Computed values

DFT (r2SCAN) run on intermetallic Zr2AgZn2 (space group #127) finished: colour CIELAB (L*) = 79, colour CIELAB (a*) = 0.00, colour CIELAB (b*) = 5, colour CIELAB (C*) = 5
DFT (r2SCAN) run on intermetallic RbKIn2Pb2 (space group #99) finished: colour CIELAB (L*) = 70, colour CIELAB (a*) = 6, colour CIELAB (b*) = -13, colour CIELAB (C*) = 14
DFT (r2SCAN) run on LaBiScO2 (space group Cmcm) finished: colour CIELAB (L*) = 52, colour CIELAB (a*) = 9, colour CIELAB (b*) = -11, colour CIELAB (C*) = 14
DFT (r2SCAN) run on intermetallic TiIrGa2 (space group #63) finished: colour CIELAB (L*) = 76, colour CIELAB (a*) = 6, colour CIELAB (b*) = 0.00, colour CIELAB (C*) = 6